Calculated properties

Crystal	Space group	Case	Theory	Remark	Result
Si(100)-(2×1):H with one H on each dimer atom	-	etch step (*Si)2(*SiH)SiCl + Cl(g) → (*Si)(*SiH)SiCl2 + *Si• (Cl• breaking the Si-Si back bond), 1.18 nm² cell	HSE06-D3(BJ)//r2SCAN+rVV10 with a CCSD(T) cluster correction	not checked against measurements; without the halogen atom's spin-orbit coupling	energy change from the separated reactants to the product -1.40 eV
Al₃Ru₂	I4/mmm	antisite mixing between the sublattices, long-range order parameter 0.00, where 1 is ordered and 0 random, begun with parallel moments	LDA on PBEsol geometries	the lattice partly rebuilt itself on relaxing; a cell changed shape, which a film might not allow; relaxed without spin	mean absolute value of the on-site magnetic moments m_i 0.00 μ_B; maximum absolute atomic magnetic moment 0.00 μ_B
amorphous Ga-Zn oxide (Ga:Zn = 5:1)	-	O atom (bonded to 2 Ga and 1 Zn at 1.83 to 2.00 Å) (the higher in coupling of 2 such), defect-free, quenched sample 5	HSE06 on r2SCAN geometries	such values missed their lab check; a learned potential made the glass	¹⁷O C_Q 6.48 MHz
AlN (wurtzite), Ca content 16.7% and Zr content 16.7% of cation sites	-	(0001) film at +2% biaxial strain, one quasi-random Al32Ca8Zr8N48 cell, uniform polarization reversal through the layered hexagonal structure	DFT (PBEsol)	not checked against measurements	ferroelectric switching energy barrier 159.6 meV per formula unit; energy of the polarization-reversed state with respect to the starting state, for a fixed dopant arrangement -16.8 meV per formula unit; switched charge density along c divided by two (P_s) 97.5 μC/cm²
a-C:H (36 at.% H, C₉₆H₅₄)	-	reaction C=C + HBr → C(Br)-CH of one molecule with one C=C bond, at one 1.34 Å bond picked for a low transition state, with the attacked C bonded to 3 C, and the double bond's other C to 1 H and 2 C at angles of 119° and 126° to the bond, before the molecule comes	r2SCAN+rVV10	the glass is a bond-switching model	Bader charge on the attacked C atom 0.14 e; q_Bader of the double bond's other C -0.26 e
adsorbate-free Ge(100) with buckled Ge-Ge dimers in a p(2×2) arrangement	-	C atom (bonded to 3 C) of intact adsorbed Pt(MeCp)Me3, coverage 0.78 per nm²	HSE06 ΔSCF on r2SCAN+rVV10 geometries	not checked against measurements; partly dissociated, with a bond stretched by over 18%; at best metastable, as a reacted form is lower; less sure, as electrons probably drifted into a level that the hole pulls down	core-level C 1s binding-energy shift (relative to C bonded to 3 C and Pt in gaseous Pt(MeCp)Me3) -1.29 eV
splitting of surface-bound SiH₄ into surface-bound SiH₃ and one hydrogen adatom on the Si termination of C54-TiSi₂(111) precovered with N(CH₃)₂ at an areal density of 3.7 nm⁻²	-	1.36 nm² cell	harmonic transition-state theory on RPBE//rev-vdW-DF2	the barrier may be far too high, as the top wasn't joined to the reactant; any barrier to entering the layer is left out; no saddle, as the path falls straight to the products	log10 of the reactive sticking probability at 300 °C, assuming no blocking by the layer -14.7
Ti2AlN	P63/mmc	B migration by the interstitial mechanism, in the fastest direction, within the (001) plane, under 1 bar each of B2H6 and H2, as if the solution stayed dilute and no compound formed	r2SCAN+rVV10 + harmonic transition-state theory on rescaled r2SCAN geometries and vibrations	not checked against measurements	log10 permeability in atoms/(m·s) at 100 °C 3.2
baddeleyite (O₂Zr)	-	Mg-F pair (Mg_Zr–F_O), charge 0, spin 1/2, on the O site with 3 Zr at a mean 2.09 Å, about C1 symmetry, nucleus: Mg with 1 F at 2.06 Å and 6 O at 2.14 to 2.45 Å, part of the defect, 2.18 Å from the atom with the most spin	HSE06 hybrid DFT	this charge is never the stable one	C_Q(²⁵Mg) -4.42 MHz; asymmetry parameter of the electric-field-gradient (EFG) tensor 0.83; N↑ − N↓ in the atom's Voronoi cell -0.003 electrons; N_s↑ − N_s↓ in the atom's PAW sphere -0.001 electrons; integrated p spin density inside the atomic PAW sphere -0.001 electrons
Al(N(CH₃)₂)3/NiAl(100) (Al-terminated)	-	-	optB88-vdW//rev-vdW-DF2	the same calculation in rev-vdW-DF2 missed its lab check on binding energies	harmonic ΔG_ads at 200 °C, 10 Pa -2.01 eV; harmonic ΔG_ads at 300 °C, 10 Pa -1.70 eV; harmonic ΔG_ads at 400 °C, 10 Pa -1.40 eV
gas-phase dissociation Ni(Me-amd)2⁻ → Ni(Me-amd) + Me-amd⁻	-	Me-amd: N,N'-dimethylacetamidinato	ωB97M-V//ωB97X-D3(BJ)	not checked against measurements	dissociation energy (T = 0 K) 2.17 eV
CoSi₂	Fm3̄m	Ag randomly substituted for Co, 12.1 per 100 lattice sites, or 36% of the Co sites	DFT (PBEsol)	-	typical nearest-neighbour Ag–Ag separation 3.77 angstrom; typical d_NN(Ag→Co) 3.85 angstrom; typical d_NN(Ag→Si) 2.49 angstrom; typical nearest-neighbour Co–Co separation 3.78 angstrom; typical d_NN(Co→Si) 2.28 angstrom; typical nearest-neighbour Si–Si separation 2.55 angstrom